Calculated properties

When CaMgAuAl in C2/m, No. 12 is calculated with r2SCAN, the plasma frequency is 4.08 eV, the rms Fermi velocity is 6.04 ×10⁵ m/s, the resistivity times mean free path is 19.3 ×10⁻¹⁶ Ω m², the lowest plasma frequency is 3.43 eV, the highest plasma frequency is 4.54 eV and the resistivity times mean free path along best axis is 16.6 ×10⁻¹⁶ Ω m². We ran r2SCAN on Ba2Sr2In3 in R-3m and found that its plasma frequency is 1.63 eV, its rms Fermi velocity is 2.94 ×10⁵ m/s, its resistivity times mean free path is 60.1 ×10⁻¹⁶ Ω m², its lowest plasma frequency is 1.54 eV, its highest plasma frequency is 1.67 eV and its resistivity times mean free path along best axis is 55.9 ×10⁻¹⁶ Ω m².